cassiterite (SnO₂), Zn-on-Sn substitution adjacent to a Nb-on-Sn substitution, charge 0, spin 1/2, about Cs symmetry, nucleus: Sn with 6 O at 2.01 to 2.08 Å, 4.7 Å from the atom with the most spin | DD-PBE0 on HSE06 geometries (remark: the isotropic part lacks core polarization) | Fermi contact term of the ¹¹⁹Sn hyperfine interaction: 14.6 MHz | anisotropic part (A∥ − a)/2 of the ¹¹⁹Sn hyperfine interaction: 0.33 MHz